Computed values

Within DFT (PBEsol), eta-AuSn4 in Ccce, #68 ((001)-plane biaxial strain: -0.75%) is found to have a maximum first-shell bond length around tin of 3.015 Å and a lattice strain perpendicular to the (001) planes of 0.690 %.

SnSSe in Cm, #8 ((100)-plane biaxial strain: -2.4%) was studied in PBE+D3(BJ), where its maximum first-shell bond length around tin equals 2.715 Å and its lattice strain perpendicular to the (100) planes equals 2.261 %.

Within DFT (PBE), SnGe3O8 in Cmmm (-1.5% uniaxial strain along [001]) is found to have a maximum first-shell bond length around tin of 2.087 Å and an average transverse strain of 0.566 %.

Cu2CdSnTe2S2 in Fmm2 (+3% biaxial strain in the (001) plane) was studied in DFT (PBEsol), where its maximum first-shell bond length around tin equals 2.758 Å and its lattice strain perpendicular to the (001) planes equals -3.911 %.

SnGeSiN4 in Pm (-2% biaxial strain in the (001) plane) was studied in DFT (PBE), where its maximum first-shell bond length around tin equals 2.097 Å and its lattice strain perpendicular to the (001) planes equals 1.631 %.

Within DFT-LDA, monoclinic dicopper tin trisulfide (uniaxial [010] strain of -1.6%) is found to have a maximum first-shell bond length around tin of 2.496 Å and an average transverse strain of 0.533 %.

Ba2TiSnO6 in Pmm2, #25 (under an applied pressure of 12 GPa) was studied in DFT (PBE), where its maximum first-shell bond length around tin equals 2.072 Å and its volume change equals -7.540 %.

KScSn2O6 in Pmm2, #25 was studied in DFT (PBE), where its maximum first-shell bond length around tin equals 2.130 Å.

Ba4AlSn3 in Pmm2, #25 ((001)-plane biaxial strain: +3.6%) was studied in DFT (PBE), where its maximum first-shell bond length around tin equals 3.037 Å and its lattice strain perpendicular to the (001) planes equals -2.387 %.

Within DFT (PBE), SnGeSi4N8 in Pm, #6 (uniaxial [100] strain of -1.2%) is found to have a maximum first-shell bond length around tin of 2.037 Å and an average transverse strain of 0.289 %.

Within DFT (PBE), CuSn4 in Ccce (-1% biaxial strain in the (001) plane) is found to have a maximum first-shell bond length around tin of 3.369 Å and a lattice strain perpendicular to the (001) planes of 0.743 %.

Within DFT (PBEsol), Fe4SnGe7 in Amm2, #38 ((100)-plane biaxial strain: +2%) is found to have a maximum first-shell bond length around tin of 3.225 Å and a lattice strain perpendicular to the (100) planes of -0.939 %.

Within DFT (PBEsol), Au3PdCu4Sn4 in Amm2, #38 (uniaxial [100] strain of -1.5%) is found to have a maximum first-shell bond length around tin of 2.910 Å and an average transverse strain of 0.434 %.

SnGe in C2/m, #12 ((001)-plane biaxial strain: +0.75%) was studied in DFT (PBEsol), where its maximum first-shell bond length around tin equals 3.629 Å and its lattice strain perpendicular to the (001) planes equals -0.541 %.

Within DFT (PBEsol), cadmium metastannate (CdSnO3) in C2/m, #12 ((010)-plane biaxial strain: +2%) is found to have a maximum first-shell bond length around tin of 2.214 Å and a lattice strain perpendicular to the (010) planes of -1.230 %.

Within DFT (PBE), Sn3Ge3Si4 in Imm2 (+1.5% uniaxial strain along [010]) is found to have a maximum first-shell bond length around tin of 2.808 Å and an average transverse strain of -0.403 %.